Simulation summary

Task: estimate the DFT-PBEsol result for Fe2In3 [P-3m1, trigonal].
Answer: V/N 18.2 Å³/atom

Q: What does hybrid DFT (HSE06) give for Cu2PbTe3 [Imm2, orthorhombic]?
A: The V/N is 29.9 Å³/atom.

Task: estimate the hybrid DFT (HSE06) result for Mg2Hf4CN [P-3m1].
Answer: calculated band-gap energy 0.00 eV

Q: What does LAK give for BaAgN2 [P4/mmm, tetragonal]?
A: The DOS within ~0.2 eV of EF is 1.048 states/eV per atom and the mean Fermi speed is 2.653 10⁵ m/s.